With r2SCAN+D3(BJ), we obtain for Bi substituting for Se (next to 3 Cd and 3 Mg) in MgCd2SSe2 (space group P3m1) (1 in 18) (remark: doubtful: the moment doesn't fit the electron count, so bands are partly filled on this k-mesh) a net spin magnetisation per cell of 0.778 μB and a highest spin magnetic moment among all atomic sites of 0.216 μB.

Calculations on the trigonal Pb2SnSTe2(11-20) surface (space group P3m1, trigonal) (11.0 Å film) with r²SCAN yield a conduction band minimum below the vacuum level of 3.84 eV.

With HSE06+D3(BJ), we obtain for a 2D form of monoclinic TaWS3Se (space group Pm, monoclinic) (1 layer) a computed band gap of 0.00 eV.

Calculations on neutral antisite Pd on the Au sublattice (next to 1 Al, 7 Au and 4 Pd) in monoclinic PdAu3Al intermetallic (space group C2/m, monoclinic) (30-atom cell, from the pure elements) with LDA (remark: doubtful: it includes the strain energy of another functional's geometry) yield a formation energy of -0.09 eV.

Calculations on the tetragonal ordered Ba0.75Ca0.25(110) surface (space group P4/mmm, tetragonal) (13.5 Å film) with r²SCAN yield a computed band gap of 0.00 eV.

With LDA, we obtain for Au substituting for Co in Nb2Fe3Co (space group R-3m) (1 in 4) (remark: doubtful: it includes the strain energy of another functional's geometry) an energy of substitution of 0.87 eV.

Calculations on a C-for-N substitution in marcasite-type RuN2 (12.5% C) with N12 yield a density of states within about 0.4 eV of the Fermi energy of 0.404 states/eV per atom.

Calculations on the orthorhombic La2TaN3O(100) surface (space group Immm, orthorhombic) (5.9 Å film) with HSE06 yield a specific surface energy of 1.50 J/m2.

Calculations on tetragonal silver copper tin selenide Ag2CuSnSe4 (space group I-42m, tetragonal) with LDA yield a density of states within about 0.2 eV of the Fermi energy of 0.539 states/eV per atom.

With PBEsol, we obtain for tetragonal K2MgGeSe4 (space group I-42m, tetragonal) a min. optical phonon freq. at Γ (imag. as negative) of 78.59 cm^-1.

With PBEsol, we obtain for a Ru-for-Co substitution in Heusler TiCo2Ga (1 in 16) a lattice parameter a of 5.772 Å, an average distance from the dopant site to its 8 nearest neighbors of 2.539 Å and a ΔV/V (per-atom volumes) of 0.998 %.

Calculations on the corundum-type In2O3(11-20) surface (11.0 Å film) with PBEsol yield an IP of 6.67 eV. When In2O3 (Ia-3) is measured, the ionisation energy is 8.15 eV.